Calculated properties

DFT (PBE) run on KLaHf₂O₆ [Fm3̄m] finished: E_f = -3.13 eV atom⁻¹
DFT-LDA run on CsAuC₂N₂ [R3̄] (remark: doubtful: it includes the strain energy of another functional's geometry) finished: E_f = 0.01 eV atom⁻¹
rev-vdW-DF2 run on NaInClBr [Amm2] finished: E_f = -1.33 eV atom⁻¹
DFT (PBE) run on Er₂Mn₆As₅ [I4/mmm] finished: E_f = -0.43 eV atom⁻¹
DFT (PBEsol) run on NbMoS₄, 2D slab finished: E_f = -1.04 eV atom⁻¹
DFT (PBE) run on Ba₃HfTi₂O₉ [Cmmm] finished: E_f = -3.18 eV atom⁻¹
DFT (PBE) run on HfCoAl [Amm2] finished: E_f = -0.49 eV atom⁻¹
DFT-LDA run on TeMoO6 [P4mm] (remark: doubtful: it includes the strain energy of another functional's geometry) finished: E_f = -1.70 eV atom⁻¹